Formula & System & Functional & Remark & Most stable defect charge state with the Fermi energy at the amorphous La₂O₃ valence-band edge [e] & Equilibrium charge state at EF = EC in a-La₂O₃ [e] \\
\hline
near-interfacial O_i defect in an a-La₂O₃/a-SiO₂ stack & at a depth of 3.2 Å in amorphous La₂O₃ from interface 1, bonded to 4 La + 1 O for q = +2 and to 4 La for q = -2 & TASK & one site in one model; shallow levels aren't counted; includes a wider rearrangement of the stack; the defect moves or rebonds away from this site; its depth differs with its charge & 2 & -2 \\